With r²SCAN+rVV10//rev-vdW-DF2, we obtain for CH2C(O)O(a) → CHC(O)O(a) + H(a) on the Ir(100) facet (remark: the same calculation in rev-vdW-DF2 missed its lab check) an energy barrier for the surface reaction from the adsorbed initial state of 0.57 eV.

With optB88-vdW//rev-vdW-DF2, we obtain for the reaction CH3CHCH* → CH3CCH* + H* on Al/Cu-terminated η2-CuAl(001) (axes b < c < a) (remark: the same calculation in rev-vdW-DF2 missed its lab check) an energy barrier for the surface reaction from the adsorbed initial state of 0.95 eV.

With r²SCAN+rVV10//rev-vdW-DF2, we obtain for the reaction Co(acac)2* → Co(CH3C(O)CHC(CH2)O)(acac)* + H* on Co/Si-terminated CoSi(100) precovered with 5.1 CH3 per nm² (1.56 nm² cell, acac: acetylacetonate) (remark: the same calculation in rev-vdW-DF2 missed its lab check on clean surfaces' barriers; the energy of spin polarization is rev-vdW-DF2's; the slab's lower magnetic state isn't used; may be off by tenths of an eV, from the treatment of spin; may be bound too weakly, as this method favours another spin) an energy barrier for the surface reaction from the adsorbed initial state of 0.87 eV.

Calculations on the reaction Al(N(CH3)2)Cl* → AlCl* + N(CH3)2* on Al-terminated NiAl(100) with r²SCAN+rVV10//rev-vdW-DF2 (remark: the same calculation in rev-vdW-DF2 missed its lab check) yield an energy barrier for the surface reaction from the adsorbed initial state of 1.02 eV.

Calculations on the MoO2(acac)2* → MoO(acac)2* + O* step on the (110) facet of Mo with a preadsorbed B layer of 24.0 per nm² (1.75 nm² cell, acac: acetylacetonate) with r²SCAN+rVV10//rev-vdW-DF2 (remark: the same calculation in rev-vdW-DF2 missed its lab check on clean surfaces' barriers; a ligand has nearly left the adsorbed molecule; the barrier may be too high, as the path starts above the reactants' lowest state; the search may have missed a lower arrangement of the layer) yield an energy barrier for the surface reaction from the adsorbed initial state of 1.51 eV.

With rev-vdW-DF2, we obtain for the reaction CoCp(CO)2* → CoCp(CO)* + CO* on Si-terminated CoSi2(111) precovered with 8.1 Cl per nm² (periodic surface cell of 1.49 square nanometres) (remark: this method missed its lab check on clean surfaces' barriers; the surface itself rearranges) an energy barrier for the surface reaction from the adsorbed initial state of 1.53 eV and a transition-state level on the energy profile, with the gas-phase reactant as zero of 1.06 eV.

Calculations on the reaction Rh(cod)(Cp)* → Rh(Cp)* + cod* on Rh(211) precovered with 1.1 (Cp) per nm² (1.78 nm² cell, cod: 1,5-cyclooctadiene) with optB88-vdW//rev-vdW-DF2 (remark: the same calculation in rev-vdW-DF2 missed its lab check on clean surfaces' barriers; an adsorbate's ring lies on the surface, and has nearly left its metal; DFT didn't follow the whole path) yield an energy barrier for the surface reaction from the adsorbed initial state of 0.45 eV.

With RPBE//rev-vdW-DF2, we obtain for dissociation of adsorbed HI into H and I on the mixed Mo/Si-terminated (110) surface of tetragonal MoSi2 an energy barrier for the surface reaction from the adsorbed initial state of 0.15 eV and a transition-state level on the energy profile, with the gas-phase reactant as zero of -0.10 eV.

With rev-vdW-DF2, we obtain for Al(N(CH3)2)2Br* ⟶ Al(N(CH3)2)2* + Br* over Al-terminated D023-ZrAl3(110) (remark: this method missed its lab check) an energy barrier for the surface reaction from the adsorbed initial state of 0.18 eV and a transition-state level on the energy profile, with the gas-phase reactant as zero of -2.86 eV.

With RPBE//rev-vdW-DF2, we obtain for Al(acac)(CH3)(a) → Al(CH3)(a) + acac(a) on platinum (111) (acac: acetylacetonate) (remark: DFT didn't follow the whole path) an energy barrier for the surface reaction from the adsorbed initial state of 1.72 eV.

With optB88-vdW//rev-vdW-DF2, we obtain for conversion of adsorbed cyclo[CCHCHCHCH] to adsorbed CHCHCHCHC on RuAl(110) terminated by both Al and Ru (remark: the same calculation in rev-vdW-DF2 missed its lab check) an energy barrier for the surface reaction from the adsorbed initial state of 0.58 eV.

With r²SCAN+rVV10//rev-vdW-DF2, we obtain for cleavage of Si3H8* into SiH3SiH2SiH2* and H* on CsCl-structured RuSi(110) with Ru/Si termination and 12.3 preadsorbed O per nm² (periodic surface cell of 0.97 square nanometres) (remark: the same calculation in rev-vdW-DF2 missed its lab check on clean surfaces' barriers; the surface itself rearranges; the layer rearranges into a lower form than its reference; an adsorbed state may be short-lived; it may split as it lands; the layer has a lower arrangement that the search missed; counts from the reactant's rearranged layer; the search may have missed a lower arrangement of the layer; may include a further rebuilding of the surface) an energy barrier for the surface reaction from the adsorbed initial state of 0.71 eV.

Calculations on CH3CH(CH3)OH* → CH3CH(CH2)OH* + H* on Ru(0001) already carrying 4.9 × 10¹⁴ C2H5/cm² (periodic surface cell of 1.02 square nanometres) with optB88-vdW//rev-vdW-DF2 (remark: the same calculation in rev-vdW-DF2 missed its lab check on clean surfaces' barriers; the layer has a lower arrangement that the search missed; the search may have missed a lower arrangement of the layer) yield an energy barrier for the surface reaction from the adsorbed initial state of 0.97 eV and a difference in gas-referenced transition-state energy between the covered and clean surfaces (covered − clean) of 0.53 eV.

With r²SCAN+rVV10//rev-vdW-DF2, we obtain for the reaction AlH(CH3)2* → AlH(CH3)* + CH3* on Al/Co-terminated CoAl(110) precovered with 6.6 CO per nm² (periodic surface cell of 0.91 square nanometres) (remark: the same calculation in rev-vdW-DF2 missed its lab check on clean surfaces' barriers; the energy of spin polarization is rev-vdW-DF2's; the layer rearranges into a higher form than its reference, and a lower one may exist; the slab's lower magnetic state isn't used) an energy barrier for the surface reaction from the adsorbed initial state of 0.81 eV, an activation barrier for the back reaction starting from separately adsorbed products of 1.41 eV and a transition-state level on the energy profile, with the gas-phase reactant as zero of -1.58 eV.

Calculations on loss of one I atom from adsorbed SiI2N(CH3)2 to the surface, forming SiIN(CH3)2* and I*, on Si-terminated Mo5Si3(110) with RPBE//rev-vdW-DF2 yield an energy barrier for the surface reaction from the adsorbed initial state of 0.09 eV.

With RPBE//rev-vdW-DF2, we obtain for the reaction Al(C2H5)3* → Al(C2H5)2* + C2H5* on Al-terminated Al3Ta(110) precovered with 17.2 Al per nm² (1.4 nm² cell) (remark: the surface itself rearranges; the reactant is unbound in this method, so this means little) an energy barrier for the surface reaction from the adsorbed initial state of 0.22 eV.